{"formula": "a-InGaZnO4 at a low density of 4.75 g/cm³", "case": "O atom (bonded to 1 In, 1 Ga and 2 Zn; 3.37 Å from the defect) at an O vacancy (charge +2; the missing O was bonded to 1 Ga and 2 Zn; nearest metals Ga at 2.5 Å, Zn at 2.8 Å, Zn at 2.9 Å, In at 3.0 Å and Ga at 3.7 Å)", "xc": "LAK on r²SCAN geometries", "remark": "such values missed their lab check; a learned potential made the glass", "nuclear quadrupole coupling constant C_Q of ¹⁷O [MHz]": 2.85}